First-principles data

* gaseous Rh(CO)(NH3), name: ammine(carbonyl)rhodium: PBE0-D3(BJ)//ωB97X-D3(BJ) (remark: not checked against measurements; a ground state's spin is unsure) AIE 6.83 eV
* substitutional Ni at the Ru site 2.2 Å below the Ru/Si-terminated (110) surface of CsCl-type RuSi: r2SCAN+rVV10 on rescaled rev-vdW-DF2 geometries (remark: the same calculation in rev-vdW-DF2 missed its lab check on pure metals) substitutional incorporation energy of Ni from its ferromagnetic elemental solid, with the displaced Ru placed in solid Ru 0.85 eV, E_seg (vs. equivalent site 4.2 Å deep, negative when this site is preferred) -0.43 eV
* β-Si3N4(0001) with 6.0 × 10¹⁴ NH2/cm² and 6.0 × 10¹⁴ NH/cm², etch step (*N)2(*NH)Si(CH3) + HF(g) → (*N)2SiF(CH3)···*NH2 (HF adding across the Si-N back bond (to *NH)), in-plane cell area of 1.50 nm²: transition-state theory on rev-vdW-DF2//r2SCAN+rVV10 (remark: r2SCAN+rVV10 missed its lab check on barriers; a higher saddle may lie on the way) log10(r/s⁻¹) for barrier crossing per vacant site from the gas at 1 Torr and 250 °C -4.6, log10(r/s⁻¹) for barrier crossing per vacant site from the gas at 1 Torr and 600 °C -1.8, log base 10 of the per-second reaction rate constant of the adsorbed species at 25 °C -11.9, log base 10 of the per-second reaction rate constant of the adsorbed species at 250 °C -1.5, log base 10 of the per-second reaction rate constant of the adsorbed species at 600 °C 4.1
* bare TiN(100) surface, surface Ti atom (bonded to 5 N, and to Cl of the adsorbate; 0.1 Å above the adsorbate-free surface's top heavy atom; one of 2 alike) beside the adsorbed product of the step MoO2Cl* → MoO2* + Cl* (earlier: MoO2Cl2 dissociates at its bond to Cl), θ = 0.86 nm⁻²: r2SCAN+rVV10 (remark: the product may have lower forms) length of the shortest titanium–nitrogen bond 2.12 Å, longest Ti–N bond 2.23 Å, Ti–Cl(ads) bond length 2.30 Å
* monoclinic hafnium oxide [P21/c, no. 14], cobalt interstitial, lowest formation energy configuration for each q: DD-r2SCAN (remark: not checked against measurements) ΔV_rel (q = +2, E_F = E_V) 5.1 Å³, relaxation volume ΔV_rel of the +2 charge state, Fermi energy at the conduction band edge 7.6 Å³
* silicon (Si) [Fd-3m, no. 227], 1/6[11-2](111) slip, glide set, 2% biaxial compressive strain in the slip plane: LDA on r2SCAN geometries (remark: not checked against measurements) γ_us (normal relaxation only) 1826 mJ/m², generalised stacking fault energy at complete slip, with relaxation restricted to the normal direction 11.0 mJ/m²
* [TiOF4]²⁻ in aqueous solution, distorted SPY-5, singlet: ωB97M-V/SMD//B3LYP-D4 with no outer waters HOMO energy level (E_HOMO) -10.432 eV, energy of the lowest unoccupied molecular orbital (which may be diffuse) 0.978 eV, implicit-solvent free energy of solvation -882.7 kJ/mol, total dipole moment (COM origin) 2.40 D
* gaseous TiCl(NH2), name: amidochlorotitanium: binary-encounter-Bethe (BEB) theory on Hartree-Fock orbitals with an ωB97M-V threshold (remark: not checked against measurements; Hartree-Fock's electronic state may differ from DFT's) total electron-impact ionization cross section at 8 eV 0.0526 Å², total electron-impact ionization cross section at 10 eV 0.235 Å², total electron-impact ionization cross section at 12 eV 0.605 Å², total electron-impact ionization cross section at 15 eV 1.99 Å², total electron-impact ionization cross section at 20 eV 4.23 Å², total electron-impact ionization cross section at 30 eV 7.02 Å²
* gas-phase dissociation Ru(allyl)Br⁻ → Ru(allyl)⁻ + Br: ωB97M-V//ωB97X-D3(BJ) (remark: not checked against measurements; a ground state's spin is unsure; spin-contaminated; lacks the spin-orbit correction) energy of dissociation at 0 K 5.14 eV
* bilayer of WSSe (Se-W-S from the bottom) on MoSe2 in AbA AcA stacking, sites labeled bottom to top, uppercase for anions and lowercase for cations, strained to the same lattice parameter: r2SCAN+rVV10 (remark: not checked against measurements) energy measured from that of the AbA BaB registry 70.28 meV per unit cell, van der Waals gap (distance between facing atomic planes) 3.849 Å, electrostatic potential jump from the vacuum below to the vacuum above -685.7 mV
* SiO2 (amorphous, dried, strained and exposed Si, free OH: 1.4/nm²), C atom (bonded to 3 H and Si; C-Si 1.87 Å; one of 5 alike) of intact adsorbed SiMe3(NHSiMe3), θ = 0.69 nm⁻²: r2SCAN ΔSCF on r2SCAN+rVV10 geometries (remark: not checked against measurements; one small patch, and a learned potential made the glass; the surface is metastable, as it has a lower form) core-level C 1s binding-energy shift (relative to C bonded to 3 H and Si in gaseous SiMe3(NHSiMe3)) 1.08 eV, initial-state part of the C 1s shift (relative to C bonded to 3 H and Si in gaseous SiMe3(NHSiMe3)) 1.65 eV, final-state (screening) part of the C 1s shift (relative to C bonded to 3 H and Si in gaseous SiMe3(NHSiMe3)) -0.57 eV
* elementary step Ta(HI)NI3(ad) → TaNI3(ad) + HI(ad) on ε-TaN(10-11) terminated by N atoms: r2SCAN+rVV10//rev-vdW-DF2 (remark: this method puts whole depositions too far uphill) reaction energy relative to isolated adsorbed species, without coadsorbate interactions -1.90 eV